At the DFT (PBEsol) level, Cs2Bi2O5 (space group P1) (-2.25% uniaxial strain along [100], other dimensions held) (remark: doubtful) shows a maximum first-shell bond length around cesium of 3.618 Å.

At the DFT (r2SCAN) level, SrCaRh2Zn (space group Imm2, orthorhombic) shows a ρ of 6.242 g/cc, an average nearest-neighbor distance of 2.751 Å, a unit-cell edge length a of 4.122 Å, a unit-cell edge length b of 5.743 Å, a c-axis lattice parameter of 8.965 Å and an average distance from the Rh site to its 10 nearest neighbors of 2.924 Å.

According to MS-B86bl, AuPbSb (space group F-43m, cubic) has a DOS near EF (about ±0.2 eV) of 0.307 states/eV per atom and a mean magnitude of the group velocity on the Fermi surface of 7.268 10⁵ m/s.

According to DFT (PBEsol), V7Pt (space group I4/mmm) (remark: without LO-TO splitting) has a maximum zone-center phonon frequency (no LO-TO splitting) of 320 cm-1.